Computed values

At the HISS level, Si-site P complexed with H in the vicinity of the interface between SiO2 and basal-plane 4H-SiC (5.8 Å into the 4H-SiC from interface 1, the Si face, (0001), of 4H-SiC against SiO2) (remark: one site in one model; shallow levels aren't counted; the passivant doesn't stay bonded at the defect) shows an equilibrium charge state for EF = E_VBM of 4H-SiC of 2 e and a thermodynamically stable charge state with the Fermi level at the 4H-SiC CBM of 0.00 e.
At the DD-PBE0 on r²SCAN geometries level, an extra Ni atom in PSG with P:Si = 1:8 (charge -1, Fermi level at mid-gap, mean over cells' lowest sites) (remark: not checked against measurements; the glass is a bond-switching model) shows a solution energy relative to an isolated Ni atom of 0.76 eV.
According to RPBE//rev-vdW-DF2, the reaction Cu(P(CH3)3)(Cp)* → Cu(P(CH3)3)* + (Cp)* on Al-terminated θ-CuAl2(001) precovered with 16.4 H per nm² (1.83 nm² cell) (remark: the saddle has no imaginary mode on a rigid slab; the surface itself rearranges; may include a further rebuilding of the surface; the top lies below the separated reactants or products) has a change in apparent activation energy relative to the clean surface, both measured from the gas phase of 0.89 eV.
At the HSE level, an adatom of Pt on free-standing monolayer 1T-HfSe2 (remark: a hybrid suits the metal reservoir poorly; not checked against measurements) shows a formation enthalpy of the neutral defect with respect to fcc Pt of 0.88 eV.